According to PET-OMAD-S (machine-learned potential), ordered Mg₀.₄Hg₀.₆S₀.₈Se₀.₂ in Imm2 has a V/N of 24.8 Å³/atom.